CsHgNiCl6 in C2
functional: r²SCAN+U+rVV10
maximum local spin magnetic moment μ_spin within a sphere: 1.62 Bohr magnetons

MnPd7 in Fm-3m
functional: r2SCAN meta-GGA
plasma energy: 5.99 eV
√⟨v_F²⟩: 4.38 ×10⁵ m/s
bulk resistivity × electron mean free path: 7.59 ×10⁻¹⁶ Ω m²
spin polarization P of the electric current: 8 %

Sr2Ir5Ge4 in Fmmm
functional: r2SCAN meta-GGA
size of the Ge NMR quadrupolar coupling C_Q: 45.0 MHz
highest nuclear quadrupole resonance frequency of germanium: 6.98 MHz

2H-chromium diselenide
functional: r²SCAN+rVV10
average Bader charge of Cr: 1.13 e
average Bader charge of Se: -0.57 e

YPt6Ge in P4/mmm
functional: r2SCAN meta-GGA
plasma energy: 3.60 eV
√⟨v_F²⟩: 4.13 ×10⁵ m/s
bulk resistivity × electron mean free path: 18.0 ×10⁻¹⁶ Ω m²
min. plasma freq.: 3.52 eV
ω_p,max: 3.76 eV
resistivity–mean free path product along the best axis: 17.0 ×10⁻¹⁶ Ω m²

CsLiGaI3 in P21/m
functional: r²SCAN+rVV10
energy above the ground-state hull: 96 meV per atom
cohesive energy E_c: 2.75 eV atom⁻¹
mass density: 3.98 g/cm³
formation energy per atom including spin-orbit coupling: -1.106 eV atom⁻¹

ordered ZrAuIn0.5Al0.5 in Pm
functional: r2SCAN meta-GGA
NN Au–Al separation: 2.68 Å
NN Zr–Au separation: 2.69 Å
NN Au–In separation: 2.77 Å

FrK3H4 in I4/mmm
functional: r²SCAN+rVV10 shifted to the HSE06 gap
direct absorption edge (α = 1 μm⁻¹): 3.46 eV
theoretical blueshift of the absorption onset from the bandgap: 0.16 eV
direct absorption edge (α = 10 μm⁻¹): 4.11 eV
optical absorption coefficient for vertical transitions at a wavelength of 589 nm: 0.00 per μm
photovoltaic efficiency limit of a 0.5 μm film from direct optical transitions: 1.5 %

TlPdI2Br6 in P1
functional: r²SCAN+rVV10
ΔH_f: -0.29 eV atom⁻¹

PmMo3(BO3)4 in R32
functional: r²SCAN+U
electron effective mass in the ab plane: 13 m_0
electron effective mass along the c axis: 13 m_0

LaAu11Al in C2/m
functional: r2SCAN meta-GGA
per-atom electron population of the occupied La(5d) states: 2.0
occupied La 5d band centre relative to E_F: -3.52 eV
per-atom electron population of the occupied La(4f) states: 0.2
occupied La 4f band centre relative to E_F: -2.55 eV
per-atom electron population of the occupied Au(5d) states: 9.7
occupied Au 5d band centre relative to E_F: -4.62 eV

SrMn(SO4)2 in R-3
functional: r²SCAN+U
EFG tensor eigenvalue V_zz for Sr: 0.55 ×10²¹ V/m²
EFG asymmetry parameter η at the Sr site: 0.00
size of the Sr NMR quadrupolar coupling C_Q: 4.05 MHz
highest nuclear quadrupole resonance frequency of strontium: 0.674 MHz
EFG tensor eigenvalue V_zz for Mn: -1.19 ×10²¹ V/m²
EFG asymmetry parameter η at the Mn site: 0.00